## CdS [P63mc], wurtzite structure, in tension along [10-10], other stresses relaxed
DFT (r2SCAN) results
smallest cadmium–sulfur separation at maximum stress between atoms that were neighbours at zero strain: 2.56 Å
maximum Cd–S bond length at peak stress (bonds as defined in the unstrained crystal): 2.76 Å